Simulation summary

Compound	Case	Functional	Remark	Defect-induced initial-state Ta 4f core-level shift for one atom 1.9 Å from the defect center [eV]	Defect-induced initial-state Hf 4f core-level shift for one atom 2.0 Å from the defect center [eV]	Defect-induced initial-state O 1s core-level shift for one atom 2.2 Å from the defect center [eV]	Defect-induced initial-state N 1s core-level shift for one atom 2.2 Å from the defect center [eV]	Defect-induced initial-state O 1s binding-energy shift for one atom 2.5 Å from the defect center (lower-valued of 2 site types at that distance) [eV]	Defect-induced ΔEB(O 1s) (initial state, one atom 2.5 Å from the defect center, higher of 2 distinct values there) [eV]
TaN(001)/a-HfO2/TaN(001) stack with 4.8 extra O atoms per nm²	H on O's site (1.9 Å into the amorphous HfO2 from the electrode's outer plane; nearest its centre are H at 0.0 Å, Ta at 1.9 Å and Hf at 2.0 Å) in a stack	PBEsol on r2SCAN geometries	atoms' shifts narrowly missed their lab check; one small model of the interface; the stack has a lower, rebuilt form; includes a wider rearrangement of the stack; atoms move off their sites	-0.48	0.19	-0.33	0.04	0.02	0.12